Calculated properties

[DD-PBE0 on HSE06 geometries] monoclinic ZrO2 [P21/c], La on Zr's site, charge +2, spin 3/2, about C1 symmetry, nucleus: Zr with 7 O at 2.03 to 2.33 Å, 9.43 Å from the atom with the most spin (remark: a lower, rearranged state exists; the isotropic part is numerically unsure by about 3 MHz; the isotropic part lacks core polarization): isotropic ⁹¹Zr hyperfine coupling a = -2.74 MHz